DFT results

* Ba2MnO3 in C2/c, neutral O vacancy (V_O): r2SCAN+U change in total cell magnetization due to one vacancy 0.00 μ_B
* PbHf3Si4O16 in P-4m2: r2SCAN+rVV10 D_calc 7.05 g cm⁻³, decomposition energy (negative if stable) 25 meV per atom, cohesive energy of the solid 6.78 eV per atom